Calculated properties

r2SCAN+rVV10 run on Cl-covered Si(001)-2×1, reaction GeH4(g) + Cl* → GeH3* + HCl(g) (exchange with a surface group; the two bonds swap partners) at a surface Si atom, 2.36 nm² cell (remark: not checked against measurements) finished: adsorption energy before reaction (negative if bound) = -0.13 eV, reaction energy (from the separated reactants to the separated products) = 0.47 eV, reaction energy (from the separated reactants to the adsorbed products, before desorption) = 0.60 eV